RPA+rSE@PBEsol//r2SCAN+rVV10 gives NH3 adsorbed on Si(100)-(2×1), with one NH2 and one H on each dimer, and every NH2 on the same side of the row (coverage 0.85 per nm², intact) (remark: not checked against measurements) an adsorption energy (negative if bound) of -0.40 eV. r2SCAN-D4//ωB97X-D3(BJ) gives the process O₃(g) + e⁻ → O₂(g) + O⁺(g) + 2e⁻ (parent molecule: ozone) (remark: the double hybrid and the other functionals disagree) a thermochemical threshold energy at 0 K of 14.58 eV. ωB97M-V/SMD//B3LYP-D4 gives Si–N bond cleavage by aqueous HF₂⁻ in the silicon nitride cluster model Si(NH₂)₃-N(SiH₃)₂ (associative pathway, 3 additional explicit waters, etchant concentration 1 mol/L) (remark: this method missed its lab check) a Gibbs energy of the reactant complex relative to the separated reactants (25 °C) of 23.8 kJ/mol, a Gibbs energy of the first transition state relative to the separated reactants (Si-F forms, 25 °C) of 36.7 kJ/mol, a Gibbs energy of the intermediate relative to the separated reactants (adduct, 25 °C) of -8.7 kJ/mol, a Gibbs energy of the second transition state relative to the separated reactants (Si-N breaks and H transfer, 25 °C) of 77.9 kJ/mol and a Gibbs energy of the product complex relative to the separated reactants (25 °C) of -29.3 kJ/mol. PBE0-D3(BJ)//ωB97X-D3(BJ) gives the gas-phase dissociative ionization e⁻ + SiF3(SMe) → SiF3⁺ + SMe + 2 e⁻ (remark: not checked against measurements) a thermochemical threshold energy at 0 K of 13.11 eV. BEEF-vdW on rev-vdW-DF2 geometries predicts that an ordered monolayer of the phosphonic acid C4H11O3P (R-PO(OH)2 → RPO3* + H2, R = butyl) on pristine Co(0001) (packing density 3.81 molecules/nm², 1 per supercell) (remark: this kind of calculation missed its lab check; such changes were mostly too negative) has a change in work function on coating of -0.61 eV. hybrid DFT (HSE06) predicts that an interstitial F atom in a stack of amorphous SiO₂ between two Ru(0001) electrodes, with 1.1 excess O atoms per nm² (site 8.2 Å from the electrode's outer plane (interface 1, in a-SiO₂), 10.5×10¹³ /cm²) (remark: one site in one model; includes another atom's leaving its site; a lone defect's would differ; run without spin; only one void was searched; not checked against measurements) has a formation energy at the electrode's Fermi level (against F2 molecules) of -2.35 eV. r2SCAN on HSE06 geometries predicts that C on O's site next to Mg on Si's site in alpha-quartz SiO2 (P3221) (charge -1, spin 1/2, about C1 symmetry, nucleus: O with 2 Si at 1.61 to 1.63 Å, 2.88 Å from the atom with the most spin) has a quadrupole coupling eQVzz/h of ¹⁷O of -4.04 MHz and a net spin on the atom (in its Voronoi cell) of 0.012 electrons. optB88-vdW//rev-vdW-DF2 gives the surface reaction CCCHCHCC_ads → CCHCHCC_ads + C_ads over Mo(111) (remark: the same calculation in rev-vdW-DF2 missed its lab check) an activation barrier from the adsorbed reactant of 1.10 eV.